Calculated properties

Crystal	Space group	Case	Method	Result
P2 Rh2 Sr1	I4/mmm, #139	-	r2SCAN	calculated density 6.39 g/cm3; formation energy with respect to competing phases 50 meV/atom; cohesive energy 4.94 eV per atom; density of states at the Fermi level 0.58 per eV per atom
Dy2PtAu3In2	R3m	-	PBE	modulus of elasticity in shear 18.3 GPa; Young's modulus E 52 GPa
Cl1 I2 Zr1	Pmmn, #59	gap: HSE06, wavelength: 589, thickness: 500	r2SCAN+rVV10 with independent particles and HSE06's gap, at long wavelengths	index of refraction n(λ → ∞) at the independent-particle level 2.77; long-wavelength birefringence in the independent-particle approximation 1.556
In2 Nb3 S6	R32, #155	-	r2SCAN+rVV10	ΔE<sub>f</sub> -1.11 eV per atom